Q: What does N12 give for the (100) surface of Ba4SbTe2Cl (I4/mmm) (6.9 Å film) (remark: doubtful: it includes the strain energy of another functional's geometry)?
A: The surface energy is 0.22 J/m².

Task: estimate the r2SCAN+rVV10 result for a neutral Se vacancy in Ca2Mn2O2SSe (P1) (32-atom cell).
Answer: net spin moment of the cell 0.000 μB and largest spin moment on one atom 4.040 μB

Q: What does PBEsol give for a (010)-oriented orthorhombic Mg₈Au₃Sn₂ surface (Cmmm) (6.8 Å film)?
A: The calculated band gap is 0.00 eV.

Q: What does r2SCAN-L give for the (010) surface of Mg7Zn2Al2 (C2/m) (8.2 Å film) (remark: doubtful: it includes the strain energy of another functional's geometry)?
A: The surface energy is 0.79 J/m².

Q: What does PBEsol give for orthorhombic ZrTi₂Pt₄Si₄ (Imm2)?
A: The bulk modulus is 200 GPa.

Task: estimate the TM result for a (001)-oriented perovskite LuGaO₃ surface (Pnma) (10.3 Å film) (remark: doubtful: it includes the strain energy of another functional's geometry).
Answer: surface energy 1.72 J/m²

Q: What does r2SCAN give for orthorhombic Ru₄Si₃Ge₃ (C222)?
A: The mean distance from Si to its 2 nearest neighbours is 2.388 Å.

Task: estimate the rMS-RPBEl result for Mn incorporated on the Cr sublattice in cubic Laves phase TaCr₂ (1 in 16).
Answer: density of states within about 0.4 eV of the Fermi level 1.041 states/eV per atom

Q: What does PBEsol give for the (110) surface of SnSi3C2Ge2 (Fmm2) (12.3 Å film)?
A: The electron affinity is 4.43 eV.

Q: What does PBEsol give for Fe substituting for V in paramontroseite VO2 (Pnma) (1 in 8) (remark: doubtful: the cell isn't fully relaxed)?
A: The density of states within about 0.4 eV of the Fermi level is 0.526 states/eV per atom, the spin polarisation near the Fermi level is 58.74 %, the net spin moment of the cell is 4.829 μB and the largest spin moment on one atom is 0.832 μB.

Task: estimate the MS2 result for Ca2Sn2TeSeO12 (C2).
Answer: calculated band gap 2.90 eV

Q: What does PBEsol give for a neutral O vacancy (site 1 of 3) in FeSO4 (Pmn21) (24-atom cell) (remark: not the ground state)?
A: The net spin moment of the cell is 16 μB and the largest spin moment on one atom is 3.491 μB.

Task: estimate the BEEF-vdW result for a (101̄1)-oriented rhombohedral Mo₃N₂ surface (R3̄c) (4.2 Å film).
Answer: density of states within about 0.2 eV of the Fermi level 0.615 states/eV per atom

Q: What does PBEsol give for a (110)-oriented tetragonal Mn₄FeNi₅ surface (P4/mmm) (7.7 Å film)?
A: The density of states within about 0.2 eV of the Fermi level is 0.781 states/eV per atom, the spin polarisation near the Fermi level is -31.91 % and the largest spin moment on one atom is 3.825 μB.

Q: What does HSE06 give for a neutral Cu interstitial in monoclinic In₃Al₅P₆Sb₂ (Cm) (48-atom cell, from the pure elements) (remark: doubtful: it includes the strain energy of another functional's geometry)?
A: The defect formation energy is 1.43 eV.

Task: estimate the PBEsol result for a (11-20) film of TaMo2C (about 8 Å thick (on the ordered crystal's own axes), with V for the outermost Mo).
Answer: density of states within about 0.2 eV of the Fermi level 0.913 states/eV per atom, spin polarisation near the Fermi level 27.20 % and largest spin moment on one atom 0.526 μB

Task: estimate the PBEsol result for monoclinic MgCdZn₂Se₄ (Cm).
Answer: energy of formation -0.77 eV per atom

Task: estimate the MS-B86bl result for a neutral N vacancy in Th2NAsO (P3m1) (30-atom cell).
Answer: net spin moment of the cell 1.002 μB and largest spin moment on one atom 0.070 μB

Q: What does r2SCAN+rVV10 give for orthorhombic Ru₂Cl₅I (Amm2)?
A: The lattice constant a is 5.676 Å, the lattice constant b is 10.62 Å and the lattice constant c is 6.421 Å.

Q: What does r2SCAN give for the (100) surface of WMo2Ge6 (Fmmm) (4.7 Å film)?
A: The work function is 4.58 eV.

Q: What does r2SCAN give for As substituting for S in Cu2ZnSiS2Te2 (Fmm2) (1 in 8)?
A: The substitution energy is 1.16 eV.

Task: estimate the HSE06 result for a (110)-oriented tetragonal Zr₅TaZn₄ surface (P4/mmm) (4.7 Å film).
Answer: calculated band gap 0.00 eV

Q: What does HSE06 give for cubic RhAsSe (P2₁3)?
A: The density is 8.175 g/cm³, the mean distance to the nearest neighbour is 2.428 Å, the lattice constant a is 5.931 Å and the mean distance from Se to its 4 nearest neighbours is 2.476 Å.
When RhAsSe (pyrite type, Pa-3) is measured, the density is 8.16 g/cm³ (298 K, X-ray density).

Task: estimate the HSE06 result for the neutral Rb vacancy (12-fold site) in cubic Rb₃CoH₆ (Fm3̄m) (40-atom cell, from the pure elements) (remark: doubtful: it includes the strain energy of another functional's geometry).
Answer: defect formation energy 2.24 eV

Q: What does WC give for Cd incorporated on the Li sublattice in trigonal lithium iodate (LiIO₃) (P3) (1 in 6) (remark: doubtful: it includes the strain energy of another functional's geometry)?
A: The substitution energy is 3.42 eV.

Task: estimate the LDA result for the neutral K vacancy in triclinic KSO₄ (P1̄) (24-atom cell, from the pure elements) (remark: doubtful: it includes the strain energy of another functional's geometry).
Answer: defect formation energy 5.91 eV

Q: What does r2SCAN give for a neutral Nb antisite on the vanadium site in trigonal HfNb₂VN₄ (P3m1) (32-atom cell, from the pure elements)?
A: The defect formation energy is -0.57 eV.

Task: estimate the HISS result for a (010)-oriented monoclinic Ca₂HfPbO₆ surface (P2₁/c) (5.8 Å film).
Answer: calculated smallest direct gap 4.099 eV

Task: estimate the PBEsol result for monoclinic CuAlSeTe (Cc).
Answer: bulk modulus 64 GPa

Task: estimate the r2SCAN result for Zn incorporated on the Ag sublattice in hexagonal SrAg₂Al₃ (P6/mmm) (1 in 12).
Answer: lattice constant a 5.630 Å, lattice constant c 4.397 Å, mean distance from the doped site to its 6 nearest neighbours 2.712 Å and change in volume per atom -0.328 %

Task: estimate the HSE06 result for the (110) surface of Ca5Ag (P4/mmm) (5.3 Å film).
Answer: work function 2.67 eV

Task: estimate the LDA result for the neutral Br vacancy in tetragonal Cs₂TeCl₄Br₂ (I4/mmm) (36-atom cell, from the pure elements) (remark: doubtful: it includes the strain energy of another functional's geometry).
Answer: defect formation energy 2.02 eV